[transition-state theory on HSE06-D3(BJ)//r2SCAN+rVV10] a-MoO3 with 4.1 OH/nm² (Mo native oxide model), reaction O-H* + butanal → O-(butanal·H)*, 10 Pa gas pressure, 1.46 nm² cell (remark: r2SCAN+rVV10 missed its lab check on sticking probabilities; an upper limit; from a constrained structure, not a true saddle; one patch of a glass that a learned potential made; the product can fall back, so it assumes a further step that takes 1 s; with estimated vibrations): log10 of the net turnover frequency in s⁻¹ at 150 °C, neglecting competing reactions = -2.2, log10 of the net turnover frequency in s⁻¹ at 250 °C, neglecting competing reactions = -4.6, log10 of the net turnover frequency in s⁻¹ at 350 °C, neglecting competing reactions = -6.2, log10 of the net turnover frequency in s⁻¹ at 450 °C, neglecting competing reactions = -7.3